Calculated properties

With transition-state theory with Eckart tunneling on CCSD(T)//ωB97X-D3(BJ), we obtain for the gas-phase ligand exchange SiH2I2 + SnCl4 → SiHClI2 + SnHCl3 (remark: not checked against measurements; its basis overbinds saddles with such heavy atoms, so the barrier is probably too low) a log10 of the rate constant in cm³ molecule⁻¹ s⁻¹ (100 °C, high-pressure limit) of -33.1, a log10 of the rate constant in cm³ molecule⁻¹ s⁻¹ (200 °C, high-pressure limit) of -29.4, a log10 of the rate constant in cm³ molecule⁻¹ s⁻¹ (300 °C, high-pressure limit) of -27.0 and a log10 of the rate constant in cm³ molecule⁻¹ s⁻¹ (400 °C, high-pressure limit) of -25.3.
Calculations on MoP(PF3)4* dissociation to Mo(PF3)4* and P* on the Mo/N termination of β-Mo2N(001) with RPBE//rev-vdW-DF2 (remark: this method puts whole depositions too far uphill; a pose with a barely broken bond is lower) yield a reaction energy (each species adsorbed separately) of -1.11 eV.
Calculations on HCOOH* → HCOO* + H* on Rh(111) with 2.5 Me-amd per nm² (1.57 nm² cell, Me-amd: N,N'-dimethylacetamidinate) with harmonic transition-state theory on optB88-vdW//rev-vdW-DF2 (remark: the same calculation in rev-vdW-DF2 missed its lab check on clean surfaces' barriers) yield a log10 of the forward rate constant in s⁻¹ (200 °C) of 9.0, a log10 of the forward rate constant in s⁻¹ (300 °C) of 9.5, a log10 of the forward rate constant in s⁻¹ (400 °C) of 9.9 and a log10 of the backward rate constant in s⁻¹ (300 °C, per site at unit coverages) of 5.7.
Calculations on decomposition of adsorbed Mo(PF3)6 to adsorbed Mo(PF3)5 and adsorbed PF3 on Mo(110) with 6.8 preadsorbed O atoms per nm² (simulation cell of 1.75 nm² in the surface plane) with rev-vdW-DF2 yield a Mo-P distance in the transition state (breaking bond) of 4.14 Å, a magnitude of the transition state's imaginary frequency (rigid slab) of 34 cm-1, a net Bader charge on the adsorbate in the transition state of -0.10 e and a zero-point correction to the forward barrier of -0.05 eV.
Calculations on Al(C2H5)2I adsorbed on Al-terminated γ-TiAl(110) with detailed balance with unit sticking on r2SCAN+rVV10//rev-vdW-DF2 (remark: the same calculation in rev-vdW-DF2 missed its lab check on binding energies; some starts fell apart, so it may be short-lived; the slab's lower magnetic state isn't used) yield a log10 of the desorption rate constant in s⁻¹ (200 °C) of 1.3.
Calculations on an In atom (bonded to 5 O; to 6 O without the defect; 2.36 Å from the defect) at an O vacancy (charge 0; the missing O was bonded to 2 In and 2 Zn; nearest metals In at 1.3 Å, Zn at 2.1 Å, In at 2.4 Å, Zn at 3.1 Å and Zn at 3.1 Å) in amorphous In-Ga-Zn oxide (In:Ga:Zn = 2:1:3) with HSE06 on r2SCAN geometries (remark: such values missed their lab check, which had only other elements; a learned potential made the glass) yield a quadrupole coupling C_Q of ¹¹⁵In of 153 MHz.
With PBEsol (partly with r2SCAN force constants) + T-matrix and Boltzmann transport, we obtain for a Cr_{Ga} center in 3C-GaP (charge state -1, 4 unpaired electrons, free-carrier scattering neglected, defect concentration 1 × 10²⁰ cm⁻³, T = 300 K, RTA) (remark: the same calculation in r2SCAN missed its lab check on dopants that give free carriers; the defect's scattering is probably a little low; leaves out scattering by the defect's spin or reorientation; rough, as its electronic state depends on the k-points; sensitive to a small gap between the defect's levels) a phonon frequency (below which 50% of the heat is carried) of 2.8 THz and a phonon mean free path (below which 50% of the heat is carried) of 58 nm.
With r2SCAN on r2SCAN+rVV10 geometries, we obtain for an O atom (bonded to Mo; accepting an H bond from O; one of 2 alike) of intact adsorbed MoO2Cl2 on Ge(100)-(2×1), with one OH and one H on each dimer, and every OH on the same side of the row (coverage 0.78 per nm²) a Bader charge of O (ground state) of -0.82 e.
With rev-vdW-DF2, we obtain for the band of the antisymmetric deformation of GeH3 bonded to Ir (2 modes per cell) at the reacting site after the step GeH4 → GeH3* + H* on bare Ir(111) (1.0 nm² cell) (remark: such values missed their lab check in r2SCAN+rVV10; the product may have lower forms) a harmonic wavenumber (intensity-weighted mean) of 826 cm-1.
Calculations on an In atom (neighbours O at 2.06, 2.11, 2.19 and 2.28 Å; H at 1.80 Å; nearest metal Ga at 3.23 Å; 1.8 Å from the defect) at an O vacancy holding one H (charge 0; as H on metal; the missing O was bonded to 4 In; nearest metals In at 2.2 Å, In at 2.3 Å, In at 2.6 Å, In at 2.7 Å and Ga at 3.6 Å) in low-density non-crystalline InGaZnO4 (mass density 5.53 g/cm³) with DFT-r2SCAN (remark: a learned potential made the glass; this form is never the stable one in HSE06) yield a net s spin on the atom (in its PAW sphere) of 0.010 electrons, a net p spin on the atom (in its PAW sphere) of 0.011 electrons and a net d spin on the atom (in its PAW sphere) of 0.001 electrons.
Calculations on one impact of a neutral 50 eV Ar atom on hydroxylated monoclinic HfO2(001), with 7.6 bridging OH per nm², after adding 7.6 HF per nm² (incident along the normal, aimed at a point 0.1 Å from the highest Hf atom, on a line that passes 0.70 Å from F at the top and 1.99 Å from H at the top, slab at 0 K, depths below the host's highest atom, negative above it) with r2SCAN molecular dynamics (remark: the total energy wasn't well conserved; one trajectory, not a mean) yield a gain in potential energy (at 0.8 fs) of -0.02 eV, a gain in potential energy (at 5 fs) of 0.11 eV, a gain in potential energy (at 9.2 fs) of 1.74 eV, a gain in potential energy (at 13.4 fs) of 9.57 eV, a gain in potential energy (at 16.1 fs) of 13.93 eV and a gain in potential energy (at 19.1 fs) of 11.75 eV.
With r2SCAN on r2SCAN+rVV10 geometries, we obtain for the 10-cation-layer rutile (P42/mnm) GeO2(001) slab in vacuum ((2×2) surface cell of 78 Å², 8 H2O adsorbed per side) (remark: not checked against measurements) an energy relative to the bulk rutile (P42/mnm) phase and free H2O at 0 K of -99.9 meV per cation.
Calculations on water attack facilitated by H3PO4(aq) on the SiN_x model cluster SiF3-NHSi(OH)3 with rupture of the Si–N bond (3 additional explicit water molecules, 1 M etchant, associative mechanism, second alternative to the lowest pathway found) with PBE0-D3(BJ)/SMD//B3LYP-D4 (remark: this method missed its lab check; ωB97M-V's Si-N barriers are far below those from measured etch rates) yield a Gibbs energy barrier at 25 °C (largest rise from the reactants or any minimum reached first) of 59.6 kJ/mol.
With PBEsol ΔSCF on r2SCAN+rVV10 geometries, we obtain for a surface O atom (bonded to H and Si, and to Ni of the adsorbate; 0.1 Å below the adsorbate-free surface's top heavy atom) beside the adsorbed product of the step O-H* + Ni(acac)2 → O-Ni(acac)* + Hacac on α-cristobalite SiO2(101) with 4.9 single silanols per nm² (coverage 0.61 per nm²) (remark: its lab check passed, but had no case like this; the product may have lower forms) a core-level O 1s binding energy (from the vacuum level of the adsorbate-free surface, calibrated to one measured line) of 539.17 eV and a core-level O 1s binding-energy shift (relative to the substrate's own line) of 1.22 eV.
Calculations on the second transition state in the aqueous cleavage of the Si-Si bond of Si(OH)3-Si(SiH3)2GeH3 (a cluster model of SiGe) by HF (3 further explicit waters, etchant at 1 mol/L, associative path; at this point: Si-Si breaks) with ωB97M-V/SMD//B3LYP-D4 yield a Si-Si Wiberg bond order (bond to the leaving group) of 0.25, an intrinsic atomic orbital charge on the central Si of 1.91 e and an intrinsic atomic orbital charge on the leaving Si of -0.50 e.
Calculations on a surface N atom (bonded to 3 Si, and to Si of the adsorbate; 1.5 Å below the adsorbate-free surface's top heavy atom) beside the adsorbed product of the step SiCl3* → SiCl2* + Cl* (earlier: Si2Cl6 dissociates at its bond to SiCl3; SiCl3 = trichlorosilyl) on clean β-Si3N4(0001) surface (surface coverage 0.67 nm⁻²) with HSE06 ΔSCF on r2SCAN+rVV10 geometries (remark: its lab check passed, but had no case like this; the surface is metastable, as it has a lower form; the product may have lower forms) yield a core-level N 1s binding energy (from the vacuum level of the adsorbate-free surface, calibrated to one measured line) of 403.88 eV and a core-level N 1s binding-energy shift (relative to the substrate's own line) of 1.22 eV.
With DFT-PBEsol, we obtain for S migration by the vacancy mechanism in cubic Y2O3 (Ia-3) (path: the lowest for long-range travel, on O's site, paired with a vacancy of O, charge +2) (remark: not checked against measurements) a migration barrier of 2.66 eV.
With PW6B95-D3(BJ)//ωB97X-D3(BJ), we obtain for the reactant complex of the gas-phase oxygen transfer NbHCp2 + N2O → NbH(O)Cp2 + N2 (spin triplet) (remark: not checked against measurements) an enthalpy at 298 K relative to the separated reactants of -31.3 kJ/mol.
Calculations on Pd on In's site in bixbyite In2O3 (Ia-3) (charge 0, spin 1/2, on the In site with 6 O at a mean 2.18 Å, about Ci symmetry, nucleus: In with 6 O at 2.14 to 2.24 Å, 3.35 Å from the atom with the most spin, mean of 2 alike, the higher in axial coupling's size of 2 such) with DD-PBE0 on HSE06 geometries (remark: rough, as it's sensitive to the k-mesh; the isotropic part lacks core polarization) yield an isotropic ¹¹⁵In hyperfine coupling a of -31.5 MHz and an axial ¹¹⁵In hyperfine coupling b (A∥ = a + 2b) of 1.04 MHz.
With DFT-HSE06, we obtain for a Ge vacancy near the Al2O3/Ge(001) interface (4-fold Ge-coordinated site in Ge, 3.3 Å away from interface 1, where the upper Ge(001) face meets Al2O3) (remark: one site in one model; one charge is only metastable; not converged with the cell's size; this method missed its lab check) a transition level above valence band of amorphous Al2O3 (-3/-4) of 3.27 eV and a transition level below conduction band of amorphous Al2O3 (-3/-4) of 2.17 eV.
With DFT-HSE06, we obtain for a threefold-coordinated Si atom with one dangling bond and three O neighbours, near the interface between SiO2 and Si0.5Ge0.5(001) strained to the Si lattice (3.6 Å into the amorphous SiO2 from interface 2, total charge 0, reaction: Si• + NH3 → Si-NH2 + H) (remark: one path at one site in one model; the bonds that change differ from those named; an end point may not be fully relaxed; more than one step, with one saddle converged; not checked against measurements) an energy of the transition state relative to the neutral dangling bond alone and NH3 in the gas of 0.17 eV.
Calculations on the gas-phase ion-pair formation e⁻ + Cr(C2Me2)(CO)4 → Cr(CO)4⁻ + MeC≡CMe⁺ + e⁻ (C2Me2: 2-butyne) with PBE0-D3(BJ)//ωB97X-D3(BJ) (remark: not checked against measurements) yield a thermochemical threshold energy at 0 K of 9.43 eV.
Calculations on an ordered monolayer of the carboxylic acid C13H26O2 (R-COOH → RCOO* + ½ H2, R = dodecyl) on bare WC(0001), ending in W (3.9 molecules per square nanometre, with 2 in the computational cell) with r2SCAN+rVV10 on rev-vdW-DF2 geometries (remark: not checked against measurements; a carboxylate has bent over, and binds through its carbon too) yield a reaction energy per molecule (from the uncoated surface and the gas, negative if favourable) of -2.90 eV.
Calculations on a surface Ta atom (bonded to 5 N, and to O and C of the adsorbate; 0.6 Å below the adsorbate-free surface's top heavy atom; one of 2 alike) beside intact adsorbed W(CO)6 on bare, distorted (100) surface of cubic TaN (surface coverage 0.65 nm⁻²) with r2SCAN ΔSCF on r2SCAN+rVV10 geometries (remark: its lab check passed, but had no case like this; the thin slab distorts; the surface is metastable, as it has a lower form; a lower magnetic state wasn't used; the slab is probably too thin, so it may be 0.4 eV off) yield a core-level Ta 4f7/2 binding-energy shift (relative to the substrate's own line) of 0.11 eV, an initial-state part of the Ta 4f7/2 shift (relative to the substrate's own line) of 0.08 eV and a final-state (screening) part of the Ta 4f7/2 shift (relative to the substrate's own line) of 0.03 eV.
Calculations on an ordered monolayer of the phosphonic acid C12H24F3O3P (R-PO(OH)2 → RPO3H* + ½ H2, R = 12,12,12-trifluorododecyl) on unmodified platinum (111) (3.75 molecules per square nanometre, with 1 in the computational cell) with BEEF-vdW on rev-vdW-DF2 geometries (remark: not checked against measurements) yield a reaction energy per molecule (from the uncoated surface and the gas, negative if favourable) of -1.24 eV and a work function of the uncoated surface of 5.92 eV.
With RPBE on r2SCAN geometries, we obtain for a Pd_{Si} center in IrSi (Pnma, No. 62) (remark: not checked against measurements) a solution energy (against bulk Pd and bulk Si) of 2.84 eV.
With PBEsol ΔSCF on r2SCAN+rVV10 geometries, we obtain for a surface Ti atom (bonded to 8 Si, and to C of the adsorbate; 0.1 Å above the adsorbate-free surface's top heavy atom) beside intact adsorbed BMe3 on clean C54-TiSi2(001) (surface coverage 0.64 nm⁻²) (remark: its lab check passed, but had no case like this; the thin slab distorts; the surface is metastable, as it has a lower form; its calibration, in a metal, may not carry over; a bond of the surface opens) a core-level Ti 2p3/2 binding energy (from the Fermi level, calibrated to one measured line) of 454.08 eV.
With DD-r2SCAN, we obtain for a Nb_{In} center in zinc-blende InP (total magnetic moment 0 μB for q = +2 and 1 μB for q = +1) (remark: such barriers missed their lab check, and real ones can be far lower) a Marcus capture barrier (electron capture at charge +2) of 1.66 eV, a classical capture barrier from the configuration-coordinate curves (hole capture at charge +1) of 0.03 eV and a Marcus capture barrier (hole capture at charge +1) of 0.03 eV.
Calculations on Ge on Al's site next to interstitial N in wurtzite AlN (P63mc) (charge +1, spin 1/2, about Cs symmetry, nucleus: Al with 4 N at 1.86 to 1.88 Å, 1.88 Å from the atom with the most spin) with DFT-HSE06 (remark: the isotropic part lacks core polarization) yield an isotropic ²⁷Al hyperfine coupling a of -17.1 MHz and an axial ²⁷Al hyperfine coupling b (A∥ = a + 2b) of -0.42 MHz.
With DFT-HSE06, we obtain for the (Ca_{Zr}–V_{O}) defect complex in baddeleyite (ZrO2) (charge -1, spin 1/2, on the O site with 3 Zr at a mean 2.09 Å, about C1 symmetry, nucleus: Ca with 6 O at 2.19 to 2.36 Å, part of the defect, 4.06 Å from the atom with the most spin) a quadrupole coupling eQVzz/h of ⁴³Ca of -4.81 MHz, a field-gradient asymmetry η of 0.46, a net spin on the atom (in its Voronoi cell) of 0.108 electrons, a net s spin on the atom (in its PAW sphere) of 0.007 electrons, a net p spin on the atom (in its PAW sphere) of 0.003 electrons and a net d spin on the atom (in its PAW sphere) of 0.015 electrons.
Calculations on the reaction Pt(CH3)3(Cp)* → Pt(cyclo[CCHCHCHCH])(CH3)3* + H* on Si-terminated PtSi(011) (axes b < a < c) precovered with 2.5 H per nm² (1.58 nm² cell) with optB88-vdW//rev-vdW-DF2 (remark: the same calculation in rev-vdW-DF2 missed its lab check on clean surfaces' barriers) yield an activation barrier from the adsorbed reactant of 0.63 eV and an energy of the transition state less that on the clean surface, both relative to the gas of -0.03 eV.
With DFT-HSE06, we obtain for a Cr_{C} center in C (Fd-3m, No. 227) (total magnetic moment 2 μB for q = 0 and 1 μB for q = -1) (remark: such values missed their lab check) an emission width at 0 K (electron capture at charge 0) of 0.12 eV and an emission width at 0 K (hole capture at charge -1) of 0.12 eV.